Simulation summary

[PET-MAD-S 1.6+D3(BJ) (machine-learned potential)] InAl2NP2 (P3m1, No. 156): lowest zone-center optical phonon frequency (negative if imaginary) = 70.82 cm-1
[DFT-PBEsol] Ba2ScNbO6 (barium scandium niobium oxide) (Pmm2, No. 25): lattice parameter along the a axis = 4.083 Å, unit-cell parameter b = 8.223 Å, lattice parameter c = 4.128 Å, volumetric mass density = 6.093 g/cm^3, average nearest-neighbor distance ⟨dNN⟩ = 2.141 Å
[PW91] In3GaN4 (indium gallium nitride) (P-43m, No. 215) (remark: doubtful: the gap is so narrow that the bands may be crossed or inverted): calculated bandgap = 0.11 eV
[DFT-r2SCAN] Ta6AlSnC4 (tantalum aluminum tin carbide) (P-6m2, No. 187): formation energy per atom = -0.59 eV/atom